- Al-doped (10-12)[1-210] symmetric tilt GB in hcp Ru, A = 0.69 nm² per solute: RPBE (remark: only its sign in r2SCAN was checked against measurements) Rice-Wang change in the work of separation per solute atom (negative if embrittling) (solute left where the cleavage finds it) -0.23 eV